r2SCAN meta-GGA gives selenium-site silicon in zinc selenide (remark: this charge state isn't settled) a distance from the Si atom to its nearest neighbour, Zn (charge +1) of 2.35 Å and a displacement of the Si atom from the lattice site (charge +1) of 0.36 Å. DD-RSH-CAM predicts that interstitial Si in ZnTe (F-43m) has a distance from the Si atom to its nearest neighbour, Zn (charge +2) of 2.82 Å and a distance from the Si atom to its nearest neighbour, Zn (charge 0) of 2.31 Å.